{"formula": "gallium zinc oxide (amorphous, 1 Ga per 5 Zn)", "case": "Zn atom (bonded to 3 O; to 4 O without the defect; 2.63 Å from the defect) at an O vacancy holding one H (charge +1; as H on metal; the missing O was bonded to 1 Ga and 2 Zn; nearest metals Ga at 1.9 Å, Zn at 2.0 Å, Zn at 2.6 Å, Zn at 2.8 Å and Zn at 2.9 Å)", "xc": "HSE06 on r2SCAN geometries", "remark": "such values missed their lab check; a learned potential made the glass; includes a lasting rearrangement of the glass", "quadrupole coupling C_Q of ⁶⁷Zn [MHz]": 52.6}
{"formula": "a-InGaZnO₄ (cooling rate 270 K/ps)", "case": "Zn atom (bonded to 3 O at 1.88 to 1.94 Å), pristine, quenched model 6", "xc": "r2SCAN with semicore states", "remark": "such values missed their lab check; a learned potential made the glass", "quadrupole coupling C_Q of ⁶⁷Zn [MHz]": 50.9}
{"formula": "amorphous In-Ga-Zn oxide (In:Ga:Zn = 1:3:6)", "case": "Zn atom (bonded to 4 O at 1.93 to 2.21 Å), defect-free, quenched sample 3", "xc": "LAK on r2SCAN geometries", "remark": "such values missed their lab check; a learned potential made the glass", "quadrupole coupling C_Q of ⁶⁷Zn [MHz]": 34.6}
{"formula": "amorphous In-Ga-Zn oxide (In:Ga:Zn = 5:1:6)", "case": "Zn atom (bonded to 5 O; 3.53 Å from the defect) at interstitial H (charge -1; as a hydroxyl; nearest metals In at 2.5 Å, In at 2.6 Å, Zn at 2.6 Å, Zn at 2.7 Å and In at 2.9 Å)", "xc": "HSE06 on r2SCAN geometries", "remark": "such values missed their lab check; a learned potential made the glass; it may ionize in a larger cell; metals trap two of the electrons, and in HSE06 such forms are almost never as stable as charge +1; includes a lasting rearrangement of the glass", "quadrupole coupling C_Q of ⁶⁷Zn [MHz]": 15.5}
{"formula": "amorphous In-Ga-Zn-O (In:Ga:Zn = 1:1:4)", "case": "Zn atom (bonded to 4 O; 2.40 Å from the defect) at an O vacancy (charge +2; the missing O was bonded to 1 In and 3 Zn; nearest metals Zn at 2.4 Å, Zn at 2.4 Å, Zn at 2.4 Å, In at 2.6 Å and Zn at 3.1 Å)", "xc": "HSE06 on r2SCAN geometries", "remark": "such values missed their lab check; a learned potential made the glass; includes a lasting rearrangement of the glass", "quadrupole coupling C_Q of ⁶⁷Zn [MHz]": 26.4}
{"formula": "indium zinc oxide (amorphous, 1 In per 3 Zn)", "case": "Zn atom (bonded to 4 O; to 5 O without the defect; 2.39 Å from the defect) at an O vacancy holding one H (charge -1; as H on metal; the missing O was bonded to 2 In and 2 Zn; nearest metals Zn at 1.8 Å, In at 2.0 Å, In at 2.3 Å, Zn at 2.4 Å and Zn at 3.3 Å)", "xc": "DFT-r2SCAN", "remark": "such values missed their lab check; a learned potential made the glass; it may ionize in a larger cell; metals trap two of the electrons, and in HSE06 such forms are almost never as stable as charge +1", "quadrupole coupling C_Q of ⁶⁷Zn [MHz]": -25.4, "field-gradient asymmetry η": 0.44}
{"formula": "amorphous In-Zn oxide (In:Zn = 2:1)", "case": "Zn atom (bonded to 4 O; 2.42 Å from the defect) at interstitial H (charge +1; as a hydroxyl; nearest metals Zn at 2.4 Å, In at 2.7 Å, In at 2.7 Å, Zn at 2.8 Å and In at 2.9 Å)", "xc": "LAK on r2SCAN geometries", "remark": "such values missed their lab check; a learned potential made the glass; includes a lasting rearrangement of the glass; the sign means little, as η is near 1", "quadrupole coupling C_Q of ⁶⁷Zn [MHz]": 21.4}
{"formula": "amorphous In-Zn oxide (In:Zn = 1:5)", "case": "Zn atom (bonded to 4 O; 3.15 Å from the defect) at an O vacancy (charge 0; the missing O was bonded to 3 In; nearest metals In at 1.8 Å, In at 1.9 Å, In at 2.3 Å, Zn at 3.1 Å and Zn at 3.2 Å)", "xc": "DFT-r2SCAN", "remark": "such values missed their lab check; a learned potential made the glass", "quadrupole coupling C_Q of ⁶⁷Zn [MHz]": -25.0, "field-gradient asymmetry η": 0.43}